Simulation summary

[SevenNet-0 (machine-learned potential)] Cd2SSe (R-3m), +4.5% shear, axes [1-100] and [11-20]: energy relative to the unstrained structure = 3.248 meV per atom, τ = 1.039 GPa
[DFT (r2SCAN)] Hf6PtSn (P-3), +4.5% biaxial strain in the (0001) plane (remark: doubtful): energy relative to the unstrained structure = 51.83 meV per atom
[SOGGA] In2Ba3As2P2 (Cm), under biaxial strain of +1.5% in the (001) plane, other dimensions fixed: energy relative to the unstrained structure = 3.027 meV per atom, average in-plane stress (σxx + σyy)/2 (tensile > 0) = 1.157 GPa
[PET-OMat-S (machine-learned potential)] Ga5P3As2 (C2), +3.38% shear strain between [010] and [001]: energy relative to the unstrained structure = 4.294 meV per atom, τ = 1.884 GPa